First-principles data

We ran transition-state theory on RPBE//r2SCAN+rVV10 on the etch step F2(g) → F (on a further Si) + F (on its neighbour Ge and a further Si), with the surface's Ge-Si parted (the first reaction of F2 near the Ge-Ge back bond of (*Ge)GeF3; once the site has reacted with 2 F2) on Si0.5Ge0.5(100)-2×1 capped with one F per dimer atom (surface unit cell of 1.22 nm²) (remark: r2SCAN+rVV10 missed its lab check on barriers; another bond may react more easily; one random arrangement of the alloy; the saddle may be that of another motion) and found that its common logarithm of the reaction frequency per free site in s⁻¹ at 25 °C, gas supplied at 1 Torr is -2.3, its common logarithm of the reaction frequency per free site in s⁻¹ at 250 °C, gas supplied at 1 Torr is 0.1 and its common logarithm of the reaction frequency per free site in s⁻¹ at 600 °C, gas supplied at 1 Torr is 1.5.

When the etch step (*Si)SiBr3 + HBr(g) → *SiH + SiBr4(g) (HBr breaking the last Si-Si back bond; once the site has reacted with 2 HBr) on Si(100)-(2×1), with one H on each dimer atom (1.18 nm² cell) is calculated with transition-state theory on HSE06-D3(BJ)//r2SCAN+rVV10 (remark: r2SCAN+rVV10 missed its lab check on barriers; a lower path may exist), the decadic logarithm of the barrier-crossing frequency per vacant site in s⁻¹ from the gas at 1 Torr and 25 °C is -24.2, the decadic logarithm of the barrier-crossing frequency per vacant site in s⁻¹ from the gas at 1 Torr and 250 °C is -12.6, the decadic logarithm of the barrier-crossing frequency per vacant site in s⁻¹ from the gas at 1 Torr and 600 °C is -6.3, the log base 10 of the per-second reaction rate constant of the adsorbed species at 25 °C is -19.1, the log base 10 of the per-second reaction rate constant of the adsorbed species at 250 °C is -5.9 and the log base 10 of the per-second reaction rate constant of the adsorbed species at 600 °C is 1.1.

We ran transition-state theory on r2SCAN+rVV10 on the etch step (*O)2Si(OH)2 + H3PO4(g) → (*O)Si(OH)2(OPO(OH)2) + *OH (H3PO4 breaking the Si-O back bond) on low-quartz SiO2 (0001) surface covered with geminal silanols at 9.7 OH groups per nm² (1.44 nm² supercell) (remark: this method missed its lab check on barriers) and found that its decadic logarithm of the barrier-crossing frequency per vacant site in s⁻¹ from the gas at 1 Torr and 250 °C is -8.9, its decadic logarithm of the barrier-crossing frequency per vacant site in s⁻¹ from the gas at 1 Torr and 600 °C is -5.7, its log base 10 of the per-second reaction rate constant of the adsorbed species at 25 °C is -19.1, its log base 10 of the per-second reaction rate constant of the adsorbed species at 250 °C is -6.1 and its log base 10 of the per-second reaction rate constant of the adsorbed species at 600 °C is 0.8.

We ran transition-state theory on ωB97M-V//r2SCAN+rVV10 on the etch step *HfCl + HCl(g) → *HfCl-Cl + H (on 1 O) (HCl splitting its H-Cl bond; once the site has reacted with 1 HCl) on adsorbate-free m-HfO2(001) (surface unit cell of 1.06 nm²) (remark: not checked against measurements; the surface is metastable, as it has a lower form) and found that its common logarithm of the reaction frequency per free site in s⁻¹ at 250 °C, gas supplied at 1 Torr is 4.0, its common logarithm of the reaction frequency per free site in s⁻¹ at 600 °C, gas supplied at 1 Torr is 3.4, its log10 of the kinetic constant in s⁻¹ for the adsorbed molecule passing over the barrier at 25 °C is 10.3, its log10 of the kinetic constant in s⁻¹ for the adsorbed molecule passing over the barrier at 250 °C is 10.9 and its log10 of the kinetic constant in s⁻¹ for the adsorbed molecule passing over the barrier at 600 °C is 11.3.